## Nb2AsP (Pc), neutral F interstitial, 32-atom cell
SG4 results
calculated gap between filled and empty levels: 0.000 eV

## PdTi4S8 (F-43m, no. 216), neutral titanium vacancy defect (VTi), 52-atom supercell
HSE06 results
calculated gap between filled and empty levels: 0.000 eV